Computed values

With r2SCAN+D3(BJ), we obtain for a 2D form of niobium oxide dibromide (P-1, triclinic) (N = 2 layers) a theoretical smallest direct gap of 1.265 eV.